Relaxed structures from a DFT study of As on In's site at the In core of the 30° Shockley partial in InP (F-43m)

They can include metastable forms and reference structures, such as a clean host or a free molecule. Learned potentials proposed many of the starting structures, and made any amorphous part.

The defect in the perfect supercell (AsIn287P288, charge +1, net moment 0.7 μB), relaxed in r2SCAN:
576
Lattice="21.7031 -20.4618 0 21.7031 20.4618 0 0 0 16.707" pbc="T T T"
In 21.7 -20.459 0
P 21.703 -17.901 0
In 24.114 -17.05 0.001
P 16.884 -14.486 0
P 24.117 -14.491 0
In 19.295 -13.637 0
In 26.528 -13.64 0.001
P 12.058 -11.079 0
P 19.297 -11.079 0
P 26.53 -11.079 0.001
In 14.47 -10.229 0
In 21.708 -10.228 0
In 28.939 -10.227 0.006
P 14.471 -7.671 0
P 21.715 -7.67 -0.001
In 9.643 -6.822 0.001
In 16.884 -6.821 0
In 24.128 -6.818 -0.001
In 31.404 -6.769 0.022
P 9.644 -4.264 0
P 16.883 -4.262 0
P 24.122 -4.26 0
In 4.818 -3.412 0.001
In 12.056 -3.415 0.001
In 19.296 -3.411 0
In 26.533 -3.407 0
P 4.819 -0.855 0
P 12.057 -0.856 0
P 19.294 -0.853 0
P 26.531 -0.85 0
P 40.992 -0.845 -0.001
In 7.231 -0.006 0
In 14.469 -0.006 0
In 21.706 0 0.001
P 7.231 2.553 0
P 14.469 2.553 0
P 21.704 2.559 0.001
P 28.939 2.561 0
P 36.174 2.572 0.001
In 9.643 3.399 0.001
In 16.882 3.401 0.001
In 24.116 3.411 0.001
In 31.35 3.414 0.002
In 38.586 3.417 0
P 9.643 5.957 0.002
P 16.883 5.96 0.002
P 24.114 5.969 0.001
P 31.349 5.973 0.001
In 12.055 6.803 0.004
In 19.293 6.817 0.002
In 26.526 6.822 0.001
In 33.761 6.824 0.001
P 12.055 9.361 0.003
P 19.292 9.377 0.002
P 26.524 9.38 0.001
In 14.488 10.181 0.036
In 21.704 10.231 0
In 28.936 10.231 0.001
P 21.694 12.789 0.003
P 28.933 12.79 0.001
In 24.108 13.642 0.002
P 24.108 16.199 0
In 20.497 -17.049 2.088
P 20.5 -14.49 2.088
P 27.73 -14.497 2.089
In 15.676 -13.638 2.089
In 22.911 -13.639 2.089
P 15.678 -11.08 2.088
P 22.913 -11.08 2.088
P 30.142 -11.089 2.091
In 10.851 -10.23 2.089
In 18.09 -10.229 2.088
In 25.323 -10.228 2.09
P 10.85 -7.671 2.09
P 18.093 -7.671 2.088
P 25.346 -7.67 2.081
P 32.552 -7.687 2.1
In 13.263 -6.822 2.09
In 20.506 -6.82 2.088
In 27.762 -6.818 2.073
In 34.924 -6.768 2.067
P 6.024 -4.264 2.089
P 13.264 -4.263 2.089
P 20.503 -4.262 2.088
P 27.746 -4.261 2.084
P 34.953 -4.225 2.062
In 8.436 -3.414 2.089
In 15.676 -3.414 2.089
In 22.914 -3.41 2.088
In 30.158 -3.404 2.082
In 37.374 -3.409 2.085
P 1.201 -0.853 2.088
P 8.438 -0.856 2.089
P 15.676 -0.855 2.089
P 22.912 -0.851 2.089
P 30.147 -0.847 2.088
P 37.374 -0.847 2.084
In 3.613 -0.002 2.088
In 10.85 -0.007 2.089
In 18.088 -0.004 2.09
In 25.324 0.001 2.089
In 32.561 -0.002 2.084
In 39.784 0.004 2.087
P 3.615 2.556 2.088
P 10.851 2.551 2.09
P 18.088 2.555 2.09
P 25.322 2.559 2.089
P 32.557 2.56 2.088
P 39.789 2.563 2.088
In 6.026 3.406 2.089
In 13.262 3.399 2.09
In 20.499 3.409 2.09
In 27.733 3.411 2.089
In 34.966 3.416 2.09
P 13.263 5.958 2.091
P 20.498 5.968 2.09
P 27.732 5.97 2.089
P 34.967 5.974 2.089
In 8.437 6.814 2.089
In 15.677 6.797 2.095
In 22.909 6.821 2.09
In 30.143 6.823 2.09
P 15.689 9.356 2.118
P 22.906 9.38 2.09
P 30.142 9.381 2.089
In 10.851 10.21 2.089
In 18.089 10.237 2.086
In 25.318 10.232 2.089
P 18.036 12.798 2.057
P 25.312 12.789 2.091
In 20.464 13.646 2.077
In 27.725 13.64 2.09
P 20.483 16.203 2.083
In 22.898 17.05 2.087
P 14.455 12.799 4.142
In 21.7 -20.46 4.176
P 21.702 -17.902 4.177
In 24.113 -17.052 4.177
P 16.882 -14.489 4.177
P 24.115 -14.493 4.177
In 19.294 -13.638 4.177
In 26.526 -13.643 4.178
P 12.059 -11.08 4.177
P 19.296 -11.08 4.177
P 26.527 -11.084 4.177
In 14.471 -10.23 4.177
In 21.707 -10.229 4.177
In 28.937 -10.232 4.179
P 14.473 -7.671 4.177
P 21.717 -7.671 4.174
P 28.943 -7.674 4.176
In 9.641 -6.822 4.178
In 16.886 -6.821 4.178
In 24.13 -6.819 4.171
In 31.348 -6.815 4.186
P 9.643 -4.264 4.177
P 16.884 -4.263 4.177
P 24.123 -4.262 4.175
P 31.353 -4.259 4.176
P 38.579 -4.255 4.176
In 4.816 -3.412 4.176
In 12.056 -3.414 4.178
In 19.297 -3.413 4.177
In 26.535 -3.412 4.174
In 33.764 -3.405 4.17
P 4.819 -0.854 4.177
P 12.057 -0.856 4.178
P 19.296 -0.855 4.177
P 26.53 -0.854 4.176
P 33.762 -0.847 4.177
P 40.992 -0.848 4.176
In 7.231 -0.004 4.177
In 14.469 -0.006 4.178
In 21.707 -0.001 4.178
In 28.941 0.001 4.177
In 36.173 0.004 4.174
P 7.233 2.555 4.177
P 14.47 2.553 4.178
P 21.705 2.558 4.178
P 28.939 2.56 4.177
P 36.172 2.563 4.177
In 9.644 3.405 4.177
In 16.882 3.403 4.18
In 24.117 3.411 4.178
In 31.35 3.411 4.176
In 38.584 3.414 4.176
P 9.646 5.964 4.177
P 16.883 5.962 4.184
P 24.114 5.969 4.178
P 31.35 5.97 4.177
In 12.056 6.814 4.178
In 19.291 6.825 4.176
In 26.526 6.822 4.178
In 33.761 6.823 4.178
P 12.056 9.373 4.18
P 19.288 9.386 4.177
P 26.524 9.38 4.178
In 14.461 10.238 4.18
In 21.701 10.236 4.177
In 28.935 10.231 4.178
P 21.677 12.794 4.168
P 28.931 12.79 4.179
In 24.096 13.643 4.174
In 16.868 13.651 4.171
P 24.105 16.2 4.175
In 19.287 17.057 4.176
In 20.497 -17.05 6.265
P 20.498 -14.491 6.265
P 27.732 -14.496 6.265
In 15.676 -13.638 6.265
In 22.91 -13.64 6.265
P 15.678 -11.08 6.265
P 22.912 -11.083 6.265
P 30.143 -11.087 6.265
In 10.851 -10.23 6.265
In 18.09 -10.229 6.265
In 25.322 -10.231 6.265
P 10.851 -7.672 6.265
P 18.096 -7.671 6.265
P 25.326 -7.673 6.265
P 32.56 -7.676 6.265
In 13.264 -6.822 6.265
In 20.511 -6.821 6.265
In 27.735 -6.819 6.266
In 34.969 -6.815 6.265
P 6.022 -4.263 6.265
P 13.264 -4.264 6.265
P 20.505 -4.263 6.265
P 27.737 -4.262 6.266
P 34.965 -4.258 6.266
In 8.435 -3.413 6.265
In 15.676 -3.414 6.265
In 22.917 -3.412 6.266
In 30.147 -3.408 6.266
In 37.375 -3.404 6.266
P 1.202 -0.851 6.265
P 8.438 -0.855 6.265
P 15.677 -0.856 6.265
P 22.913 -0.853 6.265
P 30.146 -0.85 6.266
P 37.376 -0.846 6.265
In 3.614 -0.001 6.265
In 10.849 -0.005 6.265
In 18.089 -0.006 6.265
In 25.325 -0.002 6.266
In 32.557 0.003 6.266
In 39.788 0.003 6.265
P 3.616 2.557 6.265
P 10.851 2.554 6.265
P 18.09 2.552 6.265
P 25.323 2.557 6.265
P 32.556 2.562 6.265
P 39.789 2.562 6.265
In 6.027 3.407 6.265
In 13.263 3.404 6.265
In 20.499 3.413 6.265
In 27.733 3.411 6.266
In 34.967 3.413 6.265
P 13.263 5.964 6.265
P 20.496 5.973 6.265
P 27.732 5.969 6.265
P 34.968 5.972 6.265
In 8.439 6.816 6.265
In 15.671 6.824 6.265
In 22.909 6.824 6.265
In 30.143 6.821 6.265
P 15.669 9.387 6.265
P 22.905 9.383 6.265
P 30.143 9.38 6.265
In 10.847 10.228 6.265
In 18.082 10.238 6.265
In 25.317 10.234 6.265
P 18.067 12.795 6.265
P 25.302 12.792 6.265
In 20.483 13.646 6.265
In 27.718 13.641 6.265
P 20.49 16.203 6.265
In 22.902 17.053 6.265
In 31.348 -6.815 8.345
P 16.883 5.963 8.346
In 21.7 -20.46 8.354
P 21.703 -17.902 8.353
In 24.114 -17.052 8.354
P 16.882 -14.489 8.353
P 24.115 -14.493 8.353
In 19.294 -13.638 8.354
In 26.526 -13.642 8.353
P 12.059 -11.08 8.353
P 19.296 -11.08 8.354
P 26.528 -11.084 8.354
In 14.471 -10.229 8.353
In 21.707 -10.229 8.354
In 28.937 -10.232 8.352
P 14.473 -7.671 8.353
P 21.717 -7.671 8.356
P 28.943 -7.674 8.354
In 9.641 -6.822 8.352
In 16.886 -6.821 8.353
In 24.13 -6.819 8.36
P 9.643 -4.264 8.353
P 16.884 -4.263 8.353
P 24.123 -4.262 8.356
P 31.353 -4.259 8.355
P 38.579 -4.255 8.355
In 4.816 -3.412 8.354
In 12.056 -3.414 8.353
In 19.297 -3.413 8.354
In 26.535 -3.412 8.358
In 33.764 -3.405 8.362
P 4.819 -0.854 8.354
P 12.057 -0.856 8.353
P 19.296 -0.854 8.354
P 26.531 -0.853 8.355
P 33.762 -0.847 8.354
P 40.992 -0.848 8.355
In 7.231 -0.004 8.354
In 14.469 -0.006 8.353
In 21.707 0 8.353
In 28.941 0.001 8.355
In 36.173 0.004 8.357
P 7.233 2.555 8.353
P 14.47 2.553 8.352
P 21.705 2.559 8.352
P 28.939 2.56 8.354
P 36.172 2.563 8.354
In 9.644 3.405 8.353
In 16.882 3.403 8.35
In 24.117 3.411 8.353
In 31.351 3.411 8.355
In 38.584 3.414 8.354
P 9.646 5.964 8.354
P 24.114 5.97 8.352
P 31.35 5.971 8.354
In 12.057 6.814 8.352
In 19.291 6.825 8.354
In 26.526 6.822 8.353
In 33.761 6.824 8.353
P 12.056 9.374 8.351
P 19.289 9.386 8.353
P 26.524 9.38 8.353
In 14.461 10.238 8.351
In 21.701 10.236 8.354
In 28.935 10.232 8.353
P 14.455 12.799 8.388
P 21.677 12.794 8.362
P 28.931 12.79 8.351
In 24.096 13.643 8.357
In 16.868 13.651 8.36
P 24.105 16.2 8.355
In 19.287 17.057 8.355
In 20.498 -17.048 10.442
P 20.5 -14.49 10.442
P 27.73 -14.497 10.441
In 15.676 -13.638 10.442
In 22.911 -13.639 10.442
P 15.678 -11.079 10.442
P 22.913 -11.08 10.442
P 30.142 -11.088 10.44
In 10.851 -10.23 10.441
In 18.09 -10.229 10.442
In 25.323 -10.227 10.441
P 10.85 -7.671 10.441
P 18.093 -7.671 10.442
P 25.346 -7.669 10.449
P 32.552 -7.687 10.431
In 13.264 -6.822 10.441
In 20.506 -6.82 10.443
P 6.024 -4.264 10.441
P 13.264 -4.263 10.441
P 20.503 -4.262 10.442
P 27.747 -4.261 10.447
In 8.436 -3.414 10.442
In 15.676 -3.413 10.441
In 22.914 -3.409 10.443
In 30.158 -3.404 10.45
In 37.374 -3.408 10.446
P 1.201 -0.853 10.442
P 8.438 -0.856 10.441
P 15.676 -0.855 10.441
P 22.912 -0.851 10.442
P 30.148 -0.847 10.443
P 37.375 -0.846 10.447
In 3.613 -0.002 10.442
In 10.85 -0.007 10.441
In 18.088 -0.004 10.441
In 25.324 0.001 10.443
In 32.561 -0.002 10.448
In 39.784 0.004 10.443
P 3.615 2.556 10.442
P 10.851 2.552 10.441
P 18.088 2.555 10.44
P 25.322 2.559 10.442
P 32.557 2.56 10.442
P 39.79 2.563 10.442
In 6.026 3.406 10.442
In 13.262 3.399 10.441
In 20.499 3.409 10.441
In 27.733 3.412 10.442
In 34.966 3.416 10.441
P 13.263 5.958 10.439
P 20.498 5.968 10.44
P 27.732 5.97 10.441
P 34.967 5.975 10.441
In 8.437 6.814 10.441
In 15.677 6.797 10.436
In 22.91 6.822 10.441
In 30.143 6.823 10.441
P 15.689 9.356 10.412
P 22.906 9.38 10.441
P 30.142 9.381 10.441
In 10.851 10.211 10.442
In 18.089 10.237 10.444
In 25.318 10.232 10.442
P 25.313 12.79 10.44
In 27.726 13.64 10.441
P 20.483 16.203 10.448
In 22.898 17.051 10.444
In 27.763 -6.818 10.458
In 34.925 -6.767 10.464
P 34.953 -4.225 10.47
P 18.036 12.798 10.473
In 20.465 13.646 10.454
In 21.701 -20.459 12.53
P 21.703 -17.9 12.53
In 24.114 -17.05 12.53
P 16.884 -14.486 12.53
P 24.117 -14.491 12.53
In 19.295 -13.637 12.53
In 26.528 -13.64 12.529
P 12.058 -11.079 12.53
P 19.297 -11.079 12.53
P 26.53 -11.079 12.529
In 14.47 -10.229 12.53
In 21.709 -10.228 12.531
In 28.939 -10.227 12.524
P 14.471 -7.671 12.53
P 21.715 -7.67 12.531
P 28.995 -7.667 12.55
In 9.643 -6.822 12.53
In 16.884 -6.821 12.53
In 24.128 -6.818 12.532
In 31.404 -6.769 12.509
P 9.644 -4.264 12.53
P 16.883 -4.262 12.53
P 24.122 -4.26 12.531
P 31.386 -4.226 12.535
In 4.818 -3.412 12.53
In 12.056 -3.414 12.53
In 19.295 -3.411 12.53
In 26.533 -3.407 12.531
P 4.819 -0.854 12.53
P 12.057 -0.856 12.53
P 19.294 -0.853 12.53
P 26.531 -0.85 12.531
P 33.765 -0.844 12.534
P 40.992 -0.845 12.531
In 7.231 -0.006 12.53
In 14.469 -0.006 12.53
In 21.706 0 12.53
In 28.943 0.002 12.534
In 36.169 0.013 12.537
P 7.232 2.553 12.53
P 14.469 2.553 12.53
P 21.704 2.559 12.53
P 28.939 2.561 12.53
P 36.174 2.572 12.529
In 9.644 3.399 12.53
In 16.882 3.401 12.53
In 24.116 3.411 12.53
In 31.35 3.414 12.529
In 38.586 3.417 12.531
P 9.643 5.958 12.528
P 16.883 5.96 12.528
P 24.114 5.969 12.53
P 31.349 5.973 12.53
In 12.055 6.803 12.527
In 19.293 6.817 12.528
In 26.526 6.822 12.53
In 33.761 6.824 12.53
P 12.055 9.362 12.527
P 19.293 9.377 12.528
P 26.524 9.38 12.53
In 14.488 10.181 12.495
In 21.704 10.231 12.531
In 28.936 10.231 12.53
P 21.695 12.79 12.528
P 28.933 12.79 12.53
In 24.108 13.642 12.529
P 24.109 16.2 12.53
In 19.277 17.06 12.537
P 38.561 -4.224 12.558
In 33.83 -3.412 12.647
P 14.424 12.789 12.599
In 16.869 13.695 12.583
In 20.497 -17.049 14.619
P 20.5 -14.49 14.618
P 27.724 -14.503 14.619
In 15.677 -13.637 14.619
In 22.912 -13.639 14.619
P 15.678 -11.078 14.618
P 22.915 -11.08 14.619
P 30.11 -11.11 14.619
In 10.851 -10.23 14.619
In 18.09 -10.228 14.619
In 25.326 -10.227 14.619
P 10.851 -7.671 14.619
P 18.093 -7.67 14.619
P 25.341 -7.67 14.619
P 32.64 -7.678 14.619
In 13.263 -6.822 14.619
In 20.505 -6.819 14.619
In 27.752 -6.813 14.619
P 34.966 -4.487 14.62
P 6.024 -4.264 14.619
P 13.264 -4.263 14.619
P 20.503 -4.261 14.619
P 27.739 -4.258 14.619
In 8.437 -3.414 14.619
In 15.676 -3.413 14.619
In 22.914 -3.409 14.619
In 30.152 -3.411 14.619
In 37.24 -3.409 14.619
P 1.202 -0.852 14.619
P 8.438 -0.856 14.619
P 15.676 -0.855 14.619
P 22.912 -0.851 14.619
P 30.152 -0.849 14.619
P 37.373 -0.842 14.619
In 3.613 -0.003 14.619
In 10.85 -0.007 14.619
In 18.088 -0.004 14.619
In 25.324 0.001 14.619
In 32.564 0.01 14.619
In 39.781 0.001 14.619
P 3.613 2.555 14.618
P 10.851 2.552 14.619
P 18.088 2.554 14.619
P 25.322 2.56 14.619
P 32.555 2.57 14.619
P 39.79 2.563 14.618
In 6.024 3.401 14.619
In 13.263 3.402 14.619
In 20.499 3.409 14.619
In 27.734 3.412 14.619
In 34.967 3.418 14.619
P 13.263 5.962 14.619
P 20.497 5.968 14.619
P 27.732 5.97 14.619
P 34.968 5.977 14.619
In 8.433 6.793 14.619
In 15.678 6.805 14.619
In 22.909 6.82 14.619
In 30.143 6.822 14.619
P 15.678 9.363 14.618
P 22.908 9.379 14.619
P 30.142 9.381 14.619
In 10.809 10.178 14.619
In 18.085 10.214 14.619
In 25.319 10.232 14.619
As 13.263 12.281 14.619
P 18.093 12.778 14.619
P 25.312 12.79 14.619
In 20.502 13.648 14.619
In 27.726 13.64 14.619
P 20.491 16.204 14.619
In 22.903 17.053 14.619
In 33.829 -3.412 16.594
P 14.424 12.788 16.639
P 28.995 -7.667 16.688
P 31.385 -4.226 16.704
P 38.561 -4.225 16.68
P 33.764 -0.844 16.704
In 28.943 0.002 16.705
In 36.168 0.013 16.701
In 16.869 13.694 16.655
In 19.276 17.06 16.701
